Simulation summary

Mg3(BO3)I3 [P-1, no. 2]; DFT (PBE); enthalpy of formation: -1.9 eV/atom
Cs6PtTe2 [Immm, no. 71]; DFT (PBE); enthalpy of formation: -0.7 eV/atom